Within HSE12s, a (10$\bar{1}$0)-oriented Ni$_{6}$Ge$_{2}$Si surface (P$\bar{6}$2m, hexagonal) (22.2 Å thick film) (remark: doubtful: it includes the strain energy of another functional's geometry) is found to have a surface energy of 2.0 J/m2.

Within vdW-DF, a (110)-oriented MoMnIrSi surface (F$\bar{4}$3m, cubic) (8.4 Å thick film) (remark: doubtful: it includes the strain energy of another functional's geometry) is found to have a surface energy of 2.2 J/m2.

The (11-20) surface of NaLiO2 (P63/mmc) (6.6 Å film) was studied in DFT-HSE06, where its surface energy equals 0.7 J/m2.

a (11$\bar{2}$0)-oriented CsClF$_{6}$ surface (R$\bar{3}$m, rhombohedral) (8.6 Å thick film) was studied in SG4 (remark: doubtful: it includes the strain energy of another functional's geometry), where its surface energy equals 0.1 J/m2.